[Boltzmann equation in the hybrid HSE06, with W's mass set to 28.1] Mg3WN4 (Pmn21, #31), temperature: 300, mass of: W, mass: 28.1: off-diagonal share of the phonon thermal conductivity at room temperature in an HSE06 BTE calculation with the mass of one atomic species changed = 0.76 %, proportion of heat-carrying phonon scattering due to 4-phonon interactions at room temperature (Peierls-Boltzmann equation, HSE06 hybrid functional, one element assigned a different mass) = 2.9 %, phonon mean free path at 50% cumulative lattice thermal conductivity at room temperature (BTE, HSE06, one element's mass changed) = 130.3 nm, κ_L along a at room temperature (HSE06 BTE, one element's mass changed) = 43.33 W/mK, HSE06 phonon thermal conductivity in the b direction at room temperature from Boltzmann transport theory with one element's mass artificially altered = 38.37 W/mK, c-axis lattice thermal conductivity κ_l at room temperature from Boltzmann transport with the HSE06 hybrid functional and a modified mass for one element = 45.55 W/mK
[Boltzmann equation in the hybrid HSE06, with Sc's mass set to 114.8] Sc2(CN2)3 (scandium carbodiimide) (R-3c, #167), temperature: 300, grain: 20, mass of: Sc, mass: 114.8: off-diagonal share of the phonon thermal conductivity at room temperature in an HSE06 BTE calculation with the mass of one atomic species changed = 7.77 %, proportion of heat-carrying phonon scattering due to 4-phonon interactions at room temperature (Peierls-Boltzmann equation, HSE06 hybrid functional, one element assigned a different mass) = 34.3 %, phonon mean free path at 50% cumulative lattice thermal conductivity at room temperature (BTE, HSE06, one element's mass changed) = 23.9 nm, κ_L along a at room temperature (HSE06 BTE, one element's mass changed) = 4.13 W/mK, HSE06 phonon thermal conductivity in the b direction at room temperature from Boltzmann transport theory with one element's mass artificially altered = 4.13 W/mK, c-axis lattice thermal conductivity κ_l at room temperature from Boltzmann transport with the HSE06 hybrid functional and a modified mass for one element = 6.63 W/mK
[Boltzmann equation in the hybrid HSE06, with Ge's mass set to 47.9] Al4GeO8 (C2/m, #12), temperature: 300, mass of: Ge, mass: 47.9: off-diagonal share of the phonon thermal conductivity at room temperature in an HSE06 BTE calculation with the mass of one atomic species changed = 1.82 %, proportion of heat-carrying phonon scattering due to 4-phonon interactions at room temperature (Peierls-Boltzmann equation, HSE06 hybrid functional, one element assigned a different mass) = 3.3 %, phonon mean free path at 50% cumulative lattice thermal conductivity at room temperature (BTE, HSE06, one element's mass changed) = 47.1 nm, κ_L along a at room temperature (HSE06 BTE, one element's mass changed) = 17.55 W/mK, HSE06 phonon thermal conductivity in the b direction at room temperature from Boltzmann transport theory with one element's mass artificially altered = 44.12 W/mK, c-axis lattice thermal conductivity κ_l at room temperature from Boltzmann transport with the HSE06 hybrid functional and a modified mass for one element = 22.12 W/mK
[Boltzmann equation in the hybrid HSE06, with Mg's mass set to 40.1] magnesium aluminate spinel, temperature: 300, mass of: Mg, mass: 40.1: off-diagonal share of the phonon thermal conductivity at room temperature in an HSE06 BTE calculation with the mass of one atomic species changed = 3.46 %, proportion of heat-carrying phonon scattering due to 4-phonon interactions at room temperature (Peierls-Boltzmann equation, HSE06 hybrid functional, one element assigned a different mass) = 2.1 %, phonon mean free path at 50% cumulative lattice thermal conductivity at room temperature (BTE, HSE06, one element's mass changed) = 97.6 nm, κ_L along a at room temperature (HSE06 BTE, one element's mass changed) = 33.33 W/mK, HSE06 phonon thermal conductivity in the b direction at room temperature from Boltzmann transport theory with one element's mass artificially altered = 33.33 W/mK, c-axis lattice thermal conductivity κ_l at room temperature from Boltzmann transport with the HSE06 hybrid functional and a modified mass for one element = 33.33 W/mK
[Boltzmann equation in the hybrid HSE06, with Ca's mass set to 137.3] CaCu2O2 (P41212), temperature: 300, mass of: Ca, mass: 137.3: off-diagonal share of the phonon thermal conductivity at room temperature in an HSE06 BTE calculation with the mass of one atomic species changed = 6.47 %, proportion of heat-carrying phonon scattering due to 4-phonon interactions at room temperature (Peierls-Boltzmann equation, HSE06 hybrid functional, one element assigned a different mass) = 10.3 %, phonon mean free path at 50% cumulative lattice thermal conductivity at room temperature (BTE, HSE06, one element's mass changed) = 18.4 nm, κ_L along a at room temperature (HSE06 BTE, one element's mass changed) = 3.29 W/mK, HSE06 phonon thermal conductivity in the b direction at room temperature from Boltzmann transport theory with one element's mass artificially altered = 3.29 W/mK, c-axis lattice thermal conductivity κ_l at room temperature from Boltzmann transport with the HSE06 hybrid functional and a modified mass for one element = 3.88 W/mK
[Boltzmann equation in the hybrid HSE06, with Ga's mass set to 114.8] GaAl2P3 (Imm2, #44), temperature: 300, grain: 20, mass of: Ga, mass: 114.8: off-diagonal share of the phonon thermal conductivity at room temperature in an HSE06 BTE calculation with the mass of one atomic species changed = 0.20 %, proportion of heat-carrying phonon scattering due to 4-phonon interactions at room temperature (Peierls-Boltzmann equation, HSE06 hybrid functional, one element assigned a different mass) = 5.4 %, phonon mean free path at 50% cumulative lattice thermal conductivity at room temperature (BTE, HSE06, one element's mass changed) = 803.2 nm, κ_L along a at room temperature (HSE06 BTE, one element's mass changed) = 50.32 W/mK, HSE06 phonon thermal conductivity in the b direction at room temperature from Boltzmann transport theory with one element's mass artificially altered = 36.08 W/mK, c-axis lattice thermal conductivity κ_l at room temperature from Boltzmann transport with the HSE06 hybrid functional and a modified mass for one element = 36.64 W/mK
[Boltzmann equation in the hybrid HSE06, with Rb's mass set to 268] RbMoSbO6 (Ima2, #46), temperature: 300, mass of: Rb, mass: 268.0: off-diagonal share of the phonon thermal conductivity at room temperature in an HSE06 BTE calculation with the mass of one atomic species changed = 19.98 %, proportion of heat-carrying phonon scattering due to 4-phonon interactions at room temperature (Peierls-Boltzmann equation, HSE06 hybrid functional, one element assigned a different mass) = 9.3 %, phonon mean free path at 50% cumulative lattice thermal conductivity at room temperature (BTE, HSE06, one element's mass changed) = 4.0 nm, κ_L along a at room temperature (HSE06 BTE, one element's mass changed) = 2.48 W/mK, HSE06 phonon thermal conductivity in the b direction at room temperature from Boltzmann transport theory with one element's mass artificially altered = 1.95 W/mK, c-axis lattice thermal conductivity κ_l at room temperature from Boltzmann transport with the HSE06 hybrid functional and a modified mass for one element = 1.41 W/mK
[Boltzmann equation in the hybrid HSE06, with Se's mass set to 127.6] wurtzite magnesium selenide (P63mc, #186), temperature: 300, mass of: Se, mass: 127.6: off-diagonal share of the phonon thermal conductivity at room temperature in an HSE06 BTE calculation with the mass of one atomic species changed = 0.17 %, proportion of heat-carrying phonon scattering due to 4-phonon interactions at room temperature (Peierls-Boltzmann equation, HSE06 hybrid functional, one element assigned a different mass) = 17.5 %, phonon mean free path at 50% cumulative lattice thermal conductivity at room temperature (BTE, HSE06, one element's mass changed) = 90.5 nm, κ_L along a at room temperature (HSE06 BTE, one element's mass changed) = 20.15 W/mK, HSE06 phonon thermal conductivity in the b direction at room temperature from Boltzmann transport theory with one element's mass artificially altered = 20.15 W/mK, c-axis lattice thermal conductivity κ_l at room temperature from Boltzmann transport with the HSE06 hybrid functional and a modified mass for one element = 24.88 W/mK
[Boltzmann equation in the hybrid HSE06, with N's mass set to 31] zinc-blende gallium nitride (F-43m, #216), temperature: 300, mass of: N, mass: 31.0: off-diagonal share of the phonon thermal conductivity at room temperature in an HSE06 BTE calculation with the mass of one atomic species changed = 0.77 %, proportion of heat-carrying phonon scattering due to 4-phonon interactions at room temperature (Peierls-Boltzmann equation, HSE06 hybrid functional, one element assigned a different mass) = 3.1 %, phonon mean free path at 50% cumulative lattice thermal conductivity at room temperature (BTE, HSE06, one element's mass changed) = 245.9 nm, κ_L along a at room temperature (HSE06 BTE, one element's mass changed) = 134.38 W/mK, HSE06 phonon thermal conductivity in the b direction at room temperature from Boltzmann transport theory with one element's mass artificially altered = 134.38 W/mK, c-axis lattice thermal conductivity κ_l at room temperature from Boltzmann transport with the HSE06 hybrid functional and a modified mass for one element = 134.38 W/mK
[Boltzmann equation in the hybrid HSE06, with Mo's mass set to 24.3] Mg3MoN4 (Pmn21), temperature: 300, grain: 20, mass of: Mo, mass: 24.3: off-diagonal share of the phonon thermal conductivity at room temperature in an HSE06 BTE calculation with the mass of one atomic species changed = 0.85 %, proportion of heat-carrying phonon scattering due to 4-phonon interactions at room temperature (Peierls-Boltzmann equation, HSE06 hybrid functional, one element assigned a different mass) = 2.8 %, phonon mean free path at 50% cumulative lattice thermal conductivity at room temperature (BTE, HSE06, one element's mass changed) = 131.5 nm, κ_L along a at room temperature (HSE06 BTE, one element's mass changed) = 40.07 W/mK, HSE06 phonon thermal conductivity in the b direction at room temperature from Boltzmann transport theory with one element's mass artificially altered = 35.97 W/mK, c-axis lattice thermal conductivity κ_l at room temperature from Boltzmann transport with the HSE06 hybrid functional and a modified mass for one element = 41.65 W/mK
[Boltzmann equation in the hybrid HSE06, with Lu's mass set to 88.9] Lu2BeO4 (Pnma), temperature: 300, mass of: Lu, mass: 88.9: off-diagonal share of the phonon thermal conductivity at room temperature in an HSE06 BTE calculation with the mass of one atomic species changed = 19.36 %, proportion of heat-carrying phonon scattering due to 4-phonon interactions at room temperature (Peierls-Boltzmann equation, HSE06 hybrid functional, one element assigned a different mass) = 14.1 %, phonon mean free path at 50% cumulative lattice thermal conductivity at room temperature (BTE, HSE06, one element's mass changed) = 8.4 nm, κ_L along a at room temperature (HSE06 BTE, one element's mass changed) = 2.80 W/mK, HSE06 phonon thermal conductivity in the b direction at room temperature from Boltzmann transport theory with one element's mass artificially altered = 3.68 W/mK, c-axis lattice thermal conductivity κ_l at room temperature from Boltzmann transport with the HSE06 hybrid functional and a modified mass for one element = 2.58 W/mK
[Boltzmann equation in the hybrid HSE06, with Ge's mass set to 24.3] Mg2SnGeN4 (Pc), temperature: 300, grain: 20, mass of: Ge, mass: 24.3: off-diagonal share of the phonon thermal conductivity at room temperature in an HSE06 BTE calculation with the mass of one atomic species changed = 0.36 %, proportion of heat-carrying phonon scattering due to 4-phonon interactions at room temperature (Peierls-Boltzmann equation, HSE06 hybrid functional, one element assigned a different mass) = 2.0 %, phonon mean free path at 50% cumulative lattice thermal conductivity at room temperature (BTE, HSE06, one element's mass changed) = 357.7 nm, κ_L along a at room temperature (HSE06 BTE, one element's mass changed) = 42.13 W/mK, HSE06 phonon thermal conductivity in the b direction at room temperature from Boltzmann transport theory with one element's mass artificially altered = 42.69 W/mK, c-axis lattice thermal conductivity κ_l at room temperature from Boltzmann transport with the HSE06 hybrid functional and a modified mass for one element = 44.71 W/mK
[Boltzmann equation in the hybrid HSE06, with Ba's mass set to 207.2] tetragonal barium molybdate, temperature: 300, mass of: Ba, mass: 207.2: off-diagonal share of the phonon thermal conductivity at room temperature in an HSE06 BTE calculation with the mass of one atomic species changed = 10.54 %, proportion of heat-carrying phonon scattering due to 4-phonon interactions at room temperature (Peierls-Boltzmann equation, HSE06 hybrid functional, one element assigned a different mass) = 11.4 %, phonon mean free path at 50% cumulative lattice thermal conductivity at room temperature (BTE, HSE06, one element's mass changed) = 13.3 nm, κ_L along a at room temperature (HSE06 BTE, one element's mass changed) = 2.05 W/mK, HSE06 phonon thermal conductivity in the b direction at room temperature from Boltzmann transport theory with one element's mass artificially altered = 2.05 W/mK, c-axis lattice thermal conductivity κ_l at room temperature from Boltzmann transport with the HSE06 hybrid functional and a modified mass for one element = 1.73 W/mK
[Boltzmann equation in the hybrid HSE06, with Ga's mass set to 52] Sc3GaO6 (R-3, #148), temperature: 300, mass of: Ga, mass: 52.0: off-diagonal share of the phonon thermal conductivity at room temperature in an HSE06 BTE calculation with the mass of one atomic species changed = 6.67 %, proportion of heat-carrying phonon scattering due to 4-phonon interactions at room temperature (Peierls-Boltzmann equation, HSE06 hybrid functional, one element assigned a different mass) = 2.5 %, phonon mean free path at 50% cumulative lattice thermal conductivity at room temperature (BTE, HSE06, one element's mass changed) = 56.9 nm, κ_L along a at room temperature (HSE06 BTE, one element's mass changed) = 13.69 W/mK, HSE06 phonon thermal conductivity in the b direction at room temperature from Boltzmann transport theory with one element's mass artificially altered = 13.69 W/mK, c-axis lattice thermal conductivity κ_l at room temperature from Boltzmann transport with the HSE06 hybrid functional and a modified mass for one element = 12.66 W/mK
[Boltzmann equation in the hybrid HSE06, with Al's mass set to 69.7] Al3O3N (R-3m), temperature: 300, mass of: Al, mass: 69.7: off-diagonal share of the phonon thermal conductivity at room temperature in an HSE06 BTE calculation with the mass of one atomic species changed = 2.00 %, proportion of heat-carrying phonon scattering due to 4-phonon interactions at room temperature (Peierls-Boltzmann equation, HSE06 hybrid functional, one element assigned a different mass) = 3.0 %, phonon mean free path at 50% cumulative lattice thermal conductivity at room temperature (BTE, HSE06, one element's mass changed) = 189.1 nm, κ_L along a at room temperature (HSE06 BTE, one element's mass changed) = 30.81 W/mK, HSE06 phonon thermal conductivity in the b direction at room temperature from Boltzmann transport theory with one element's mass artificially altered = 30.81 W/mK, c-axis lattice thermal conductivity κ_l at room temperature from Boltzmann transport with the HSE06 hybrid functional and a modified mass for one element = 33.85 W/mK
[Boltzmann equation in the hybrid HSE06, with S's mass set to 127.6] Tb2TeS2 (Pnma, #62), temperature: 300, mass of: S, mass: 127.6: off-diagonal share of the phonon thermal conductivity at room temperature in an HSE06 BTE calculation with the mass of one atomic species changed = 15.29 %, proportion of heat-carrying phonon scattering due to 4-phonon interactions at room temperature (Peierls-Boltzmann equation, HSE06 hybrid functional, one element assigned a different mass) = 9.0 %, phonon mean free path at 50% cumulative lattice thermal conductivity at room temperature (BTE, HSE06, one element's mass changed) = 6.6 nm, κ_L along a at room temperature (HSE06 BTE, one element's mass changed) = 1.16 W/mK, HSE06 phonon thermal conductivity in the b direction at room temperature from Boltzmann transport theory with one element's mass artificially altered = 2.09 W/mK, c-axis lattice thermal conductivity κ_l at room temperature from Boltzmann transport with the HSE06 hybrid functional and a modified mass for one element = 1.35 W/mK